decomposition of surface-bound HCOOH to surface-bound HCOO and H on Mo(321) with 3.6 coadsorbed N(CH3)2 per nm², 1.11 nm² cell by rev-vdW-DF2 (remark: this method missed its lab check on clean surfaces' barriers; any barrier to entering the layer is left out) → ETS relative to the gas-phase reactant -1.00 eV
HCOOH* decomposition to HCOO* + H* over Rh(111) in the presence of coadsorbed ethylcyclopentadienyl (EtCp) at 1.9 nm⁻², 1.57 nm² cell by rev-vdW-DF2 (remark: this method missed its lab check on clean surfaces' barriers; any barrier to entering the layer is left out) → ETS relative to the gas-phase reactant -0.50 eV
reaction Ru(cymene)(tmm)* → Ru(cyclo[C(CH(CH3)2)CHCHC(CH2)CHCH])(tmm)* + H* on Ru(0001) precovered with 7.5 O per nm², 1.59 nm² cell, cymene: p-cymene, tmm: trimethylenemethane by optB88-vdW//rev-vdW-DF2 (remark: the same calculation in rev-vdW-DF2 missed its lab check on clean surfaces' barriers; the barrier may be too high, as the path starts above the reactants' lowest state; any barrier to entering the layer is left out) → ETS relative to the gas-phase reactant -0.81 eV
reaction Ir(C2H4)2(Cp)* → Ir(cyclo[CCHCHCHCH])(C2H4)2* + H* on Ir(111) precovered with 5.6 NH per nm², 1.61 nm² cell by optB88-vdW//rev-vdW-DF2 (remark: the same calculation in rev-vdW-DF2 missed its lab check on clean surfaces' barriers; counts from the reactant's rearranged layer; the search may have missed a lower arrangement of the layer) → ETS relative to the gas-phase reactant -0.32 eV